Calculated properties

gas-phase dissociative electron attachment e⁻ + WO2(OMe)2 → WO(OMe)2⁻ + O by B2GP-PLYP-D3(BJ)//ωB97X-D3(BJ) (remark: not checked against measurements) -> thermochemical threshold at 0 K 6.68 eV
(43-72) twin grain boundary in hcp ruthenium by LAK + Landauer transport (remark: the same calculation in r2SCAN missed its lab check) -> area-specific resistance 0.611 fΩ m², mean electron reflectivity 48.1 %, Landauer conductance per unit area 0.7878 ×10¹⁵ S/m²
gaseous GeClBr2⁺, singlet, cation of: dibromochlorogermyl radical by ωB97X-D3(BJ) -> vibrational wavenumber in the harmonic approximation (mode 1 out of 6, lowest first) 99 cm^-1, vibrational wavenumber in the harmonic approximation (mode 2 out of 6, lowest first) 127 cm^-1, vibrational wavenumber in the harmonic approximation (mode 3 out of 6, lowest first) 133 cm^-1, vibrational wavenumber in the harmonic approximation (mode 4 out of 6, lowest first) 306 cm^-1, vibrational wavenumber in the harmonic approximation (mode 5 out of 6, lowest first) 430 cm^-1, vibrational wavenumber in the harmonic approximation (mode 6 out of 6, lowest first) 533 cm^-1
PH3 precursor or reactant on an unpassivated monoclinic HfO2(-111) surface, coverage 0.76 × 10¹⁴ cm⁻², molecular state by RPA+rSE@PBEsol//r²SCAN+rVV10 (remark: not checked against measurements) -> E_slab+ads − E_slab − E_ads,free -0.81 eV
pristine Mo(110), ordered monolayer of the amine C10H6F17N (R-NH2 → RNH2*, R = 1H,1H,2H,2H-perfluorodecyl), Γ = 2.38 molecules nm⁻², 1/cell by rev-vdW-DF2 (remark: this kind of calculation missed its lab check; such changes were mostly too negative) -> work function shift relative to the uncoated surface -1.08 eV
V_N near the Si3N4/Al0.25Ga0.75N interface on the polar faces of Al0.25Ga0.75N, in Al0.25Ga0.75N, 0.8 Å from interface 2 (Al0.25Ga0.75N (000-1), N face, against Si3N4), 3 Ga + 1 Si neighbours by hybrid DFT (HSE06) (remark: one site in one model; this method missed its lab check) -> a_iso (69Ga, atom with the most spin, q = +2) 201.4 MHz
amorphous In-Ga-Zn-O (In:Ga:Zn = 1:2:1), In atom (neighbours O at 2.06, 2.10, 2.11, 2.25 and 2.25 Å; nearest metal Zn at 3.14 Å), melt-quench model no. 3, without defects by DFT (r2SCAN) (remark: not checked against measurements; a learned potential made the glass) -> In 1s binding energy shift in the initial-state approximation, relative to the In mean in the pristine film 0.02 eV
gas-phase reaction AsBr3 + H2O → AsBr2(OH) + HBr by transition-state theory on CCSD(T)//PBE0-D3(BJ) (remark: not checked against measurements; the barrier from the reactants' complex may be much higher) -> log10 k_eff (s⁻¹) per molecule at 100 Pa co-reactant pressure and 200 °C -5.0, log10 k_eff (s⁻¹) per molecule at 100 Pa co-reactant pressure and 300 °C -3.6, log10 k_eff (s⁻¹) per molecule at 100 Pa co-reactant pressure and 400 °C -2.6
gas-phase reaction e + AsO2Br → AsOBr + O⁺ + 2e by B2GP-PLYP-D3(BJ)//ωB97X-D3(BJ) (remark: not checked against measurements) -> thermochemical threshold at 0 K 16.48 eV
Mn interstitial impurity inside a free-standing trigonal-prismatic (2H) WSe2 monolayer by rev-vdW-DF2 -> equilibrium charge state at midgap 0.00 e
gas-phase reaction e + SbOCl3 → SbOCl2 + Cl⁺ + 2e by B2GP-PLYP-D3(BJ)//ωB97X-D3(BJ) (remark: not checked against measurements) -> thermochemical threshold at 0 K 15.63 eV
α-cristobalite SiO2(101) with 4.9 single silanols per nm², Zr atom (in C11H24N3Zr; bonded to 3 N and 5 C, and to O of the surface) of reacted ZrCp(NMe2)3 (turned into C11H24N3Zr (with H from the slab, on O)), coverage 0.61 per nm² by r²SCAN ΔSCF on r²SCAN+rVV10 geometries (remark: its lab check passed, but had no case like this; its calibration, in a metal, may not carry over; other products may be lower; less sure for a transition metal in a compound) -> Zr 3d5/2 core-level binding energy (CLBE, from the surface's pre-adsorption vacuum level, aligned to one measured peak) 186.46 eV
a free-standing (001) film of 6 cation layers cut from polar orthorhombic (Pca21) ZrO2, polar axis c, with 1 HCl taken up on each face per 27 Å² cell, faces named by its polarization as cut by r²SCAN+rVV10 (remark: not checked against measurements; the film left that phase as it relaxed, and what it became depends on the search) -> average bond length d_avg of Cl coordinated to 2 metal atoms at the surface with negative polarization charge 2.69 Å, ⟨q_Bader⟩ of Cl bound to 2 cations at the P− face -0.68 e, average bond length d_avg of O coordinated to 2 metal atoms at the surface with negative polarization charge 1.95 Å, ⟨q_Bader⟩ of O bound to 2 cations at the P− face -1.19 e, average bond length d_avg of O coordinated to 3 metal atoms at the surface with negative polarization charge 2.10 Å, ⟨q_Bader⟩ of O bound to 3 cations at the P− face -1.32 e
the transition state of the gas-phase abstraction Ir(EtCp)(cod) + OH → Ir(cyclo[C(CH2CH2)CHCHCHCH])(cod) + H2O, doublet path; cod: 1,5-cyclooctadiene by ωB97X-D3(BJ) -> bond-breaking C···H distance 1.23 Å, breaking-bond C-H MBO 0.67, bond-forming O···H distance 1.30 Å, MBO of the forming O–H bond 0.41
bare RuAl(110), surface Al atom (bonded to 6 Ru and 4 Al, and to Zr of the adsorbate; level with the adsorbate-free surface's top heavy atom) beside intact adsorbed Zr(NMe2)4, coverage 1.00 per nm² by r²SCAN ΔSCF on r²SCAN+rVV10 geometries (remark: its lab check passed, but had no case like this) -> Al 2p3/2 BE shift from the substrate signal 0.19 eV, initial-state component of the Al 2p3/2 binding energy shift with respect to the substrate line 0.37 eV, final-state contribution to the Al 2p3/2 core-level shift relative to the substrate peak -0.18 eV
the gas-phase dissociative electron attachment e⁻ + IrOI2 → IrI2 + O⁻ by B2GP-PLYP-D3(BJ)//ωB97X-D3(BJ) (remark: not checked against measurements) -> thermochemical threshold at 0 K 3.42 eV
O⁻ production by DEA to gas-phase IrO2Cl2 with IrOCl2 as the neutral fragment by r²SCAN-D4//ωB97X-D3(BJ) (remark: not checked against measurements) -> thermochemical threshold at 0 K 2.15 eV
a shorted capacitor of tetragonal (P4mm) BaTiO3 (001) between Rh-ended RhAl(001) electrodes, 16 cation planes thick, ending in TiO2 below and BaO above, CsCl-type RhAl strained to fit the film, abrupt single-domain model, polarized toward the top interface, reached by spontaneous reversal from the opposite polarity by spin-polarized r²SCAN+rVV10 on geometries relaxed without spin (remark: the same calculation in HSE06 missed its lab check; the electrode is strained by up to 5.7%) -> n-type SBH (polarization away from the interface) 0.31 eV, Φ_n (P pointing toward the interface) 0.46 eV, depth of the valence-band maximum below the electrode Fermi level (P away from the interface) 1.92 eV, hole barrier height for polarization directed toward the interface 1.77 eV
Be-doped orthorhombic Pbcn HfO2 with 3.12% of cation sites doped and charge-compensating O vacancies on 1.56% of O sites, zero pressure, one Hf31BeO63 SQS by DFT (LDA) (remark: not checked against measurements) -> relative energy with respect to the ferroelectric Pca2_1 phase 116.0 meV per formula unit
isolated neutral Ru–Au atom pair, lowest electronic state found, interaction energy divided by the bare nuclear Coulomb repulsion by scalar-relativistic r²SCAN (remark: not checked against measurements) -> screening function at r = 1.5 Å 0.000779, screening function at r = 1.6 Å 0.000511, screening function at r = 1.8 Å 0.000187, screening function at r = 2 Å 8.02e-06, screening function at r = 2.2 Å -7.76e-05, screening function at r = 2.4 Å -0.000113
amorphous Ga-Zn oxide (Ga:Zn = 1:1), Zn atom (neighbours O at 1.85, 1.95 and 1.96 Å; nearest metal Ga at 3.01 Å; 2.14 Å from the defect) at an O vacancy (charge +1; the missing O was bonded to 1 Ga and 2 Zn; nearest metals Ga at 1.7 Å, Zn at 2.0 Å, Zn at 2.1 Å, Zn at 2.9 Å and Zn at 3.8 Å) by LAK on r²SCAN geometries (remark: a learned potential made the glass; this form is never the stable one in HSE06) -> s-orbital spin population in the atom's PAW sphere -0.002 electrons, spin-up minus spin-down p occupancy of the atom's PAW sphere 0.009 electrons, d component of the site-projected spin magnetisation (PAW sphere) 0.016 electrons
oxygen vacancy in amorphous mixed In–Ga oxide, metal ratio In:Ga = 1:5, 180-atom supercell, sample 7 by r²SCAN + transition-state theory (remark: a learned potential made the glass; not checked against measurements) -> effective activation energy of defect diffusion, charge state +2, 100 to 400 °C 1.36 eV, log10 D_0 (cm²/s), q = +2, 100–400 °C -2.7
Si-alloyed polar Pca2₁ ZrO2 with Si on 6.25% of cation sites, epitaxial constraint: polar phase (001), biaxial strain 0%, orientation of lowest energy for this phase, 1 SQS, Zr30Si2O64 by DFT-PBEsol (remark: not checked against measurements) -> total energy referenced to the monoclinic film 23.5 meV per formula unit
cubic BAs (F-43m), vacancy of B, in its lowest form at each charge by DD-r²SCAN (remark: not checked against measurements) -> Ω_rel for q = -2 with E_F at the valence-band maximum -1.5 Å^3, Ω_rel for q = -2 with E_F at the conduction-band minimum 0.6 Å^3, minimum dE_f/dε over defect orientations for biaxial tensile strain in the (001) plane, q = -2, E_F at the VBM -2 meV/%, maximum dE_f/dε over defect orientations for biaxial tensile strain in the (001) plane, q = -2, E_F at the VBM 67 meV/%, rate of change of the formation energy with uniaxial-stress tensile strain along [110], q = -2, Fermi energy at the valence band edge, lowest value over orientations -24 meV/%, max ∂E_form/∂ε for [110] uniaxial stress, tension positive, maximum taken over orientations, charge state q = -2, ε_F = VBM 90 meV/%